Computed values

We ran PET-MAD-S 1.6 (machine-learned potential) on rhombohedral TiLuN$_2$ [R$\bar{3}$m] and found that its lowest optical phonon frequency at Γ (imaginary shown as negative) is 173.2 cm^-1. When AlB2-type CaSi$_2$ (2.5 GPa) is calculated with HISS, the lowest optical phonon frequency at Γ (imaginary shown as negative) is -114.9 cm^-1. When triclinic Al$_2$Be$_2$Si$_2$P$_5$N [P1] (under uniaxial strain of -2.4% in the [100] direction) is calculated with DFT-PBEsol, the lowest optical phonon frequency at Γ (imaginary shown as negative) is 115.4 cm^-1. When rhombohedral RhHgF$_6$ [R$\bar{3}$] is calculated with DFT-r2SCAN, the lowest optical phonon frequency at Γ (imaginary shown as negative) is 96.11 cm^-1.